{"formula": "orthorhombic Cd₂ZnS₂Se", "sg": "Cmc2₁", "xc": "r2SCANh", "computed direct gap Eg,dir [eV]": 2.283}
{"formula": "tetragonal Hg₂GeS₄", "sg": "I4̄2m", "xc": "HSE06", "computed direct gap Eg,dir [eV]": 2.102, "median of the energy distribution of optical transitions [eV]": 6.382}
{"formula": "hexagonal ordered Ge₀.₇₅Si₀.₂₅C", "sg": "P6̄m2", "case": "+1% uniaxial strain along [11-20]", "xc": "rev-vdW-DF2", "computed direct gap Eg,dir [eV]": 1.358}
{"formula": "orthorhombic MgAl₂Te₄", "sg": "Ama2", "xc": "HSE06", "computed direct gap Eg,dir [eV]": 1.734}
{"formula": "rhombohedral Sc₂CF₂", "sg": "R3̄m", "case": "+2.25% shear strain between [11-20] and [0001]", "xc": "B1WC", "computed direct gap Eg,dir [eV]": 2.411}
{"formula": "trigonal ordered W₀.₂₅Mo₀.₇₅Se₀.₇₅Te₁.₂₅", "sg": "P3m1", "xc": "rev-vdW-DF2", "computed direct gap Eg,dir [eV]": 0.845}
{"formula": "triclinic C₆H₅FN₂", "sg": "P1̄", "xc": "HISS", "computed direct gap Eg,dir [eV]": 4.934}
{"formula": "orthorhombic AgHgSI", "sg": "Pmma", "case": "+2.4% biaxial strain in the (001) plane, other dimensions held", "xc": "HSE06", "computed direct gap Eg,dir [eV]": 2.328, "direction-averaged hole mass mh (harmonic mean) [m_0]": 1.595}